First-principles data

Calculations on Al2 Bi1 Lu1 O6 (#123) with MACE-MPA-0+D3(BJ) (machine-learned potential) yield a cell volume per atom of 10.2 Å^3/atom.
With DFT (LDA), we obtain for C4 Si1 Sn3 (#215) a cell volume per atom of 14.0 Å^3/atom.